transition state of the gas-phase oxidative addition Rh(EtCp) + PH3 → RhH(EtCp)(PH2), step 2 of the 2-step triplet mechanism
functional: ωB97X-D3(BJ)
P-H distance (bond that the reaction breaks): 1.97 Å
P-H Mayer bond order (bond that the reaction breaks): 0.32
Rh-P distance (bond that the reaction forms): 2.22 Å
Rh-P Mayer bond order (bond that the reaction forms): 0.97
Rh-H distance (bond that the reaction forms): 1.60 Å
Rh-H Mayer bond order (bond that the reaction forms): 0.64